Compound; Symmetry; Case; measured; Theory; Result
TlPt₆Gd; No. 225; -; -; r2SCAN meta-GGA; atomic volume 17.1 Å³ per atom
Hg₂NaO₂Cl; No. 66; -; -; r2SCAN+rVV10; "ρ_calc 7.00 g/cm^3; crystal binding energy relative to isolated atoms 2.59 eV atom⁻¹"
Nb3Ni5Sb5; Imm2; -; -; DFT (PBE); magnetic moment 0.00 μ_B/atom
HfBaCl₆; No. 84; -; -; HSE06 hybrid DFT; calculated smallest valence-to-conduction band separation at the same k-point 5.32 eV
VOBr₂; No. 40; -; -; r2SCAN+U+rVV10; heat of formation -1.47 eV atom⁻¹
VTiRb₂F₆; No. 12; -; -; HSE06 hybrid DFT; "calculated smallest valence-to-conduction band separation at the same k-point 2.37 eV; ρ_calc 3.57 g/cm^3"
Mn5CuAu3; Amm2; -; -; r2SCAN meta-GGA; magnetic moment 0.00 μ_B/atom
CrFe₃O₆; No. 155; transition: Néel; -; r2SCAN+U fit to orders; "mean-field Néel temperature T_N from energy mapping 803 K; Weiss temperature θ from a fit to spin-configuration energies -861 K; spin-wave bandwidth from exchange constants fitted to magnetic orderings 99 meV; spin-wave velocity v_sw from exchange constants fitted to different magnetic orders 27.8 km s⁻¹"
FeBaO₃; No. 164; -; FeBaO3 (perovskite type): density 6.303 g/cm³ (X-ray cell volume); r2SCAN+U; "ρ_calc 5.67 g/cm^3; decomposition energy (negative if stable) 76 meV atom⁻¹"
UCuO₄; No. 14; -; -; r2SCAN+U; "ρ_calc 7.70 g/cm^3; decomposition energy (negative if stable) 9 meV atom⁻¹"
Be₅Li₂H₁₂; No. 81; -; -; r2SCAN meta-GGA; "ρ_calc 0.73 g/cm^3; decomposition energy (negative if stable) 43 meV atom⁻¹"
FeRbF₃; No. 65; -; -; constrained RPA (on PBEsol's bands without spin); "U_cRPA (frontier d bands) 7.1 eV; Hund's exchange J_H of the frontier d bands from constrained RPA 0.61 eV; cRPA U/W ratio of the frontier d bands 3.19; ratio of the intersite electron-transfer energy cost to the hopping-induced orbital broadening 6.23"